compound & symmetry & theory & formation enthalpy [eV per atom] \\
\hline
AlAuAg₂ & P4/mmm & PBEsol & -0.1 \\